First-principles data

Formula & Space group & Case & Method & Remark & Result \\
\hline
Al$_{12}$Ga$_3$Zn & P4/mmm & V$_{Al}^{0}$ defect (site 1 of 5), 32-atom cell, chemical potentials of the pure elements & optPBE-vdW & doubtful: it includes the strain energy of another functional's geometry & formation energy -0.04 eV \\
MoVPt2Se8 & P2 & - & hybrid DFT (HSE06) & doubtful & largest spin moment on one atom 1.782 μB \\
CoOsBaO$_6$(11$\bar{2}$0) surface & P312 & 5.1 Å thick film & HSE12 & - & electron affinity 5.02 eV \\
Zn$_3$PbS$_4$ & P$\bar{4}$3m & In$_{Pb}$ defect, 1 out of 4 & hybrid DFT (HSE06) & - & calculated widest gap near the Fermi level 1.454 eV; calculated gap between filled and empty levels 0.000 eV \\
MnGa2S2Se2 & P1 & Sn substituting for Ga (site 2 of 2), 1 in 10 & hybrid DFT (HSE06) & - & calculated widest gap near the Fermi level 1.290 eV; calculated gap between filled and empty levels 0.793 eV; net spin moment of the cell 24 μB; largest spin moment on one atom 4.504 μB \\
Al7P3As4 & R3m & neutral P vacancy (site 1 of 3), 56-atom cell & DFT (PBEsol) & doubtful: the moment doesn't fit the electron count, so bands are partly filled on this k-mesh & net spin moment of the cell 0.778 μB; largest spin moment on one atom 0.064 μB \\
Zn$_4$Cu$_2$Y$_3$(001) surface & C2/m & 7.6 Å thick film & DFT (r2SCAN) & - & surface energy 1.18 J/m2 \\
TaZr$_2$Hf$_3$N$_6$ & P3m1 & S$_{N}$ defect (site 5 of 6), 1 out of 24 & optB88-vdW & doubtful: it includes the strain energy of another functional's geometry & substitution energy 2.71 eV \\
MgSc4Ag5 & P4/mmm & - & DFT (r2SCAN) & - & density of states within about 0.4 eV of the Fermi level 0.747 states/eV per atom \\
hexagonal Y$_3$MnAl$_3$Ge$_2$ (10$\bar{1}$0) surface & P$\bar{6}$2m & 6.0 Å thick layer & DFT (r2SCAN) & not the ground state & work function 3.13 eV \\
Pt$_5$FeV$_2$ & Cmmm & - & SCAN+rVV10 & doubtful: it includes the strain energy of another functional's geometry & energy of mixing from VPt3 and VFe3 in the I4/mmm structure -142.8 meV/atom \\
Bi$_2$NiAu & P$\bar{3}$m1 & Bi$_{Ni}^{0}$ defect, 36-atom supercell & mBEEF & - & density of states within about 0.4 eV of the Fermi level 0.437 states/eV per atom \\
YTaSe4 & C2/c & - & DFT (PBEsol) & - & volume 23.9 Å³/atom \\
rhombohedral Al$_4$C$_3$ & R$\bar{3}$m & Br$_{C}$ defect (5-fold site), 1 out of 27 & PBEsol+D3(BJ) & doubtful: it includes the strain energy of another functional's geometry & substitution energy 4.42 eV \\
SnSc$_2$MgN$_4$ & Pmm2 & V$_{N}^{0}$ defect (next to 2 Mg, 2 Sc and 1 Sn), 32-atom cell, chemical potentials of the pure elements & DFT (r2SCAN) & - & formation energy 2.30 eV \\
Ag$_2$NaPS$_4$ & I$\bar{4}$2m & - & DFT (PBEsol) & - & mean electron effective mass 0.24 m_e \\
Mg6RhIn2 & P31m & neutral Rh-on-In antisite, 54-atom cell & vdW-DF2 & - & density of states within about 0.4 eV of the Fermi level 0.390 states/eV per atom \\
In$_2$ZnPt$_9$ & P4/mmm & In$_{Pt}^{0}$ defect (site 3 of 4), 24-atom cell, chemical potentials of the pure elements & hybrid DFT (HSE06) & doubtful: it includes the strain energy of another functional's geometry & formation energy -0.27 eV \\
MnInI$_3$(001) surface & C2/m & 10.6 Å thick film & BEEF-vdW & not the ground state & largest spin moment on one atom 4.281 μB \\
Au$_2$BaSiSe$_4$ & I222 & - & hybrid DFT (HSE06) & - & calculated smallest direct gap 1.939 eV \\
ordered Ba$_{2.5}$Sr$_{0.5}$Mg$_2$ & P4/mmm & Li$_{Mg}$ defect (site 1 of 2), 1 out of 16 & r2SCAN+SOC & - & density of states within about 0.4 eV of the Fermi level 1.030 states/eV per atom \\
Ti4AgAl5 & P4/mmm & neutral Al vacancy (site 1 of 3), 40-atom cell, from the pure elements & DFT (PBEsol) & - & formation energy 2.77 eV \\
SiBi$_3$O$_7$ & P6$_3$ & V$_{Si}^{0}$ defect, 44-atom cell, chemical potentials of the pure elements & SevenNet-l3i5 (machine-learned potential) & - & formation energy 10.62 eV \\
RbCl$_2$(100) surface & I4/mmm & 9.0 Å thick film & DFT (r2SCAN) & - & electron affinity 4.29 eV \\